Calculated properties

## monoclinic Ca$_3$YHf$_2$As$_6$ in C2/m, neutral As monovacancy (VAs) (site 2 of 2), 36 atoms/cell
DFT (r2SCAN) results
density of states within about 0.4 eV of the Fermi level: 0.122 states/eV per atom

## MgYIr4 in F-43m, neutral Ir-on-Mg antisite, 24-atom cell
DFT (r2SCAN) results
mean outward shift of the defect site's first shell of neighbours: -0.054 Å
largest shift of a host atom: 0.203 Å

## Ga4AlPSb4 in Imm2, (100) surface, 6.4 Å film
DFT (r2SCAN) results
ionization potential: 4.78 eV

## RuZnSn4 in I4/mcm, neutral Zn-on-Sn antisite, 24-atom cell
DFT (r2SCAN) results
mean outward shift of the defect site's first shell of neighbours: -0.062 Å
largest shift of a host atom: 0.213 Å

## trigonal Ca$_2$Au$_3$Zn$_6$ in P31m, neutral Zn monovacancy (VZn) (7-fold site), 33 atoms per supercell, pure elements as reference
optB88-vdW results
remark: doubtful: it includes the strain energy of another functional's geometry
formation energy: 0.99 eV

## monoclinic AgBi$_2$Se$_3$Cl(010) surface in P2$_1$/m, 10.2 Å thin film
DFT (LDA) results
calculated smallest direct gap: 1.035 eV

## monoclinic SnWO$_5$ in C2, Sn-site Al (AlSn), substitution level 1/4
DFT (r2SCAN) results
lattice constant a: 12.68 Å
lattice constant b: 4.803 Å
lattice constant c: 5.490 Å
mean distance from the doped site to its 6 nearest neighbours: 1.936 Å
change in volume per atom: -2.603 %

## tetragonal Nb$_4$Ir$_5$Zn(110) surface in P4/mmm, 8.1 Å thin film
DFT (PBEsol) results
density of states within about 0.2 eV of the Fermi level: 0.874 states/eV per atom

## orthorhombic Ta$_2$WSn in Ama2
MACE-MPA-0 (machine-learned potential) results
shear modulus (Hill average): 76.55 GPa
Young's modulus (Hill average): 207.2 GPa
highest zone-centre vibration of the computed cell: 164.5 cm⁻¹
energy of mixing from W3Sn and Ta3Sn in the Pm-3n structure: -65.46 meV/atom
Poisson's ratio (Hill average): 0.353
longitudinal speed of sound in a polycrystal: 4.680 km/s

## monoclinic VPt$_3$S$_2$Se$_6$ in Pm, freestanding sheet, 1L
r2SCAN+D3(BJ) results
remark: doubtful: it includes the strain energy of another functional's geometry
formation energy: -0.42 eV/atom

## hexagonal Ba$_3$CrN$_3$ in P6$_3$/m
PBEsol+DMFT results
largest lasting moment of a d shell in the paramagnet: 0.065 μB
largest instantaneous moment of a d shell: 1.659 μB
mass enhancement of the quasiparticles: 1.036

## monoclinic GaAlPSb in Pm, P-site Se (SeP) (site 1 of 2), substitution level 1/8
DFT (PBEsol) results
substitution energy: 0.44 eV

## tetragonal In$_3$BiTe$_4$ in I4/mmm, neutral Te monovacancy (VTe) (next to 2 Bi and 4 In), 32 atoms/cell
DFT (LDA) results
density of states within about 0.4 eV of the Fermi level: 0.426 states/eV per atom

## SrGaAlSe₄(100) in P4/nbm, t_film = 3.8 Å
HISS results
ionization potential: 6.67 eV

## tetragonal Fr$_2$CuF$_5$ in P4/mmm
DFT (r2SCAN) results
remark: doubtful: the cell's symmetry or starting geometry may have kept it from a lower structure
density of states within about 0.4 eV of the Fermi level: 0.249 states/eV per atom
spin polarisation near the Fermi level: 49.64 %

## monoclinic Cu$_2$SnTe$_3$ in Cm, Sn-site Li (LiSn), substitution level 1/5
hybrid DFT (HSE06) results
density of states within about 0.4 eV of the Fermi level: 0.287 states/eV per atom

## cubic Ba$_2$PoMnO$_6$ in Fm$\bar{3}$m, neutral Mn self-interstitial (Mn$_{\mathrm{i}}$), 40 atoms per supercell, pure elements as reference
DFT (r2SCAN) results
remark: not the ground state
formation energy: 2.02 eV

## trigonal Pb$_3$Sn$_3$S$_2$Se$_4$(10$\bar{1}$0) surface in P$\bar{3}$m1, 7.3 Å thin film
r2SCAN+rVV10 results
electron affinity: 4.19 eV

## V3Co7 in C2/m
MACE-MPA-0 (machine-learned potential) results
bulk modulus: 212 GPa

## tetragonal Mg$_2$YPd$_3$ in P4/mmm, neutral Y monovacancy (VY), 24 atoms/cell
vdW-DF3-opt2 results
density of states within about 0.4 eV of the Fermi level: 0.415 states/eV per atom

## CrRh in Cmmm, (100) surface, 5.7 Å film
DFT (r2SCAN) results
mean distance to the nearest neighbour: 2.276 Å
distance between the film's outermost nuclei: 4.859 Å

## BaIr2As2 in I4/mmm, (100) surface, 6.1 Å film
optB88-vdW results
calculated band gap: 0.00 eV

## monoclinic Mg$_3$La$_4$Co$_2$(110) surface in P2/m, 6.6 Å thin film
DFT (r2SCAN) results
density of states within about 0.2 eV of the Fermi level: 0.895 states/eV per atom

## CaMgTeSO8 in P3m1
DFT (PBEsol) results
mean electronic relative permittivity: 2.961
long-wavelength refractive index (mean over directions): 1.721
birefringence (extraordinary less ordinary index): -0.136